First-principles data

compound; symmetry; system; method; tensile surface stress averaged over directions [N/m]
Pu₂Pt₂In intermetallic; P4/mbm; (201)-oriented surface, terminated by Pt over Pu; DFT-r2SCAN; 0.7
yttrium scandium oxide YSc₃O₆; P2₁/m; (001)-oriented surface, terminated by O over ScO; DFT-r2SCAN; -0.8
SrMg3Si3; Cmcm; (041) surface, ending in Sr over Mg; DFT-r2SCAN; 0.5
cobalt boride Co₅B₁₆; Pmma; (100)-oriented surface, terminated by half a layer of B over B; DFT-r2SCAN; 1.3
Sc₆Ni₅ intermetallic; Immm; (011)-oriented surface, terminated by Sc over Ni and Sc; DFT-r2SCAN; -0.1
ScRhGa2; Cmcm; (010) surface, ending in Sc over 2 Ga; DFT-r2SCAN; 0.4
BiGeO₆Rh; P3̄1c; (101̄0)-oriented surface, terminated by half a layer of Bi₂O₄ over RhGe; DFT-r2SCAN; -0.8
cubic NpPd₃; -; (111)-oriented surface, terminated by NpPd₃ over NpPd₃; DFT-r2SCAN; 2.0